Calculated properties

| formula | case | functional | remark | Sc 2p binding energy minus that of scandium substituting for silicon in charge state -1 [eV] |
|---|---|---|---|---|
| 4H-carborundum | (As_{Si}–Sc_{Si}) defect complex, 4H polytype, charge 0, on the Si site with 4 C at 1.89 to 1.90 Å and the Si site with 4 C at 1.88 to 1.89 Å, atom: Sc with 4 C at 2.10 to 2.17 Å, part of the defect | PBEsol ΔSCF on r2SCAN geometries | such values missed their lab check, which had only other elements | 0.40 |